DFT results

P-on-Ge substitutional defect in the amorphous Ti0.50(Si,Ge)0.50 overlayer on Si0.5Ge0.5 (contact sample 6, site 6, neighbouring atoms: 5 Ti and 2 Si)
functional: HSE06 (VASP, unrelaxed, k points: 2)
segregation energy from the bulk: -1.16 eV
shift of the electron barrier: -0.053 eV

Ga-doped a-Ti0.33(Si,Ge)0.67/Si0.5Ge0.5 contact (sample 2, dopant on Ge site 3 in plane 1, next to 1 Ti, 2 Ge and 1 Si)
functional: r2SCAN (our DFT code, on VASP's structure)
segregation energy from the bulk: -0.13 eV
shift of the electron barrier: 0.142 eV